With r²SCAN, we obtain for AlGaCu<sub>2</sub>S<sub>4</sub> (I-4) a largest squared electromechanical coupling factor for thickness-shear vibration of 0.3 %, a maximum effective transverse piezoelectric coefficient e<sub>31</sub>,f of 0.12 C/m2 and a highest figure of merit for piezoelectric energy harvesting of 0.2 GPa.
With r2SCAN + spin-orbit coupling, we obtain for electrons in the conduction band of melilite-type ZnCa<sub>2</sub>Ge<sub>2</sub>O<sub>7</sub> a maximum power factor divided by relaxation time at room temperature of 2.7 ×10¹⁰ W/(m K² s), a maximum power factor divided by relaxation time at 600 K of 7.3 ×10¹⁰ W/(m K² s) and a maximum power factor divided by relaxation time at 900 K of 13 ×10¹⁰ W/(m K² s).
Calculations on AlFe<sub>4</sub>VSi<sub>2</sub> (R-3m) with r²SCAN yield a root-mean-square displacement of silicon along the c axis at 298 K of 0.057 angstrom and an rms vibrational amplitude of silicon in a direction perpendicular to c at 298 K of 0.057 angstrom.
With r2SCAN+rVV10, we obtain for BiBa<sub>4</sub>AsO (I4mm) a specific heat at constant volume at 298 K of 0.199 J/(g K).
With r²SCAN, we obtain for Mg2CdZn2Se5 (Imm2) (remark: signs depend on the cell's orientation) a second-order non-linear optical coefficient d31 of -14.0 pm/V, a second-order non-linear optical coefficient d32 of 12.5 pm/V and a second-order non-linear optical coefficient d33 of -0.11 pm/V.
With HSE06 + spin-orbit coupling, we obtain for holes in InYO<sub>3</sub> (P6<sub>3</sub>cm) a thermopower S with 1e+18 carriers/cm³ at 900 K of 838 uV/K, a thermopower S with 1e+19 carriers/cm³ at 900 K of 639 uV/K, a thermopower S with 1e+20 carriers/cm³ at 900 K of 441 uV/K and a thermopower S with 1e+21 carriers/cm³ at 900 K of 243 uV/K.
Calculations on electrons in the conduction band of WSr<sub>3</sub>O<sub>6</sub> (Cc) with r2SCAN + spin-orbit coupling yield a thermopower S with 1e+18 carriers/cm³ at room temperature of -621 uV/K, a thermopower S with 1e+19 carriers/cm³ at room temperature of -423 uV/K, a thermopower S with 1e+20 carriers/cm³ at room temperature of -231 uV/K and a thermopower S with 1e+21 carriers/cm³ at room temperature of -54 uV/K.
Calculations on CuBa<sub>2</sub>O<sub>2</sub>Se (P4/mmm) with r²SCAN yield a mean vibrational wavenumber of the Ba sublattice of 102 cm⁻¹, a mean vibrational wavenumber of the Cu sublattice of 189 cm⁻¹, a mean vibrational wavenumber of the O sublattice of 313 cm⁻¹ and a mean vibrational wavenumber of the Se sublattice of 111 cm⁻¹.
Calculations on β-AlNaO<sub>2</sub> with r²SCAN yield a Raman shift of the strongest line of 435 cm⁻¹, an area fraction of the most intense Raman line in per cent of 38, an absolute Raman efficiency of the dominant peak of 14 ×10⁻⁹ per cm per sr, a Raman efficiency summed over all modes of 36 ×10⁻⁹ per cm per sr and a Tr(ε<sub>∞</sub>)/3 of 2.49.
With r2SCAN+rVV10, we obtain for SiTe<sub>2</sub> (I-42d) a formation energy per atom of -0.1 eV atom⁻¹.
With r²SCAN, we obtain for CaTa2O3(PO4)2 (C2/c) a specific heat at constant volume at 298 K of 0.424 J/(g K).
With r²SCAN, we obtain for Sn<sub>4</sub>TiO<sub>10</sub> (P-1) a volume of 12 Å3/atom.